Calculated properties

isolated W atom on a suspended pristine 1H-WS2 monolayer, where it lands, in a periodic sheet of 81 atoms | r2SCAN+rVV10 | ε_HOMO relative to E_vac on the atom's side: -4.78 eV | LUMO energy relative to the vacuum level on the atom's side: -4.09 eV
Rh single atom on a free-standing 1H-MoSe2 monolayer with a single O-for-Se substitution in the top Se layer, where it lands from above, in a periodic sheet of 81 atoms | r2SCAN+rVV10 | ε_HOMO relative to E_vac on the atom's side: -4.83 eV | LUMO energy relative to the vacuum level on the atom's side: -4.17 eV
isolated silver atom on a free-standing hexagonal BN monolayer with a divacancy, where it lands, in a periodic sheet of 70 atoms | HSE06+rVV10 on r2SCAN+rVV10 geometries | ε_HOMO relative to E_vac on the atom's side: -6.14 eV | LUMO energy relative to the vacuum level on the atom's side: -4.74 eV
one Na atom on a free-standing octahedral (1T) SnS2 monolayer missing one S atom from the upper face and a nearest S atom from the lower face, where it lands, in a periodic sheet of 46 atoms | r2SCAN+rVV10 | ε_HOMO relative to E_vac on the atom's side: -5.05 eV | LUMO energy relative to the vacuum level on the atom's side: -4.64 eV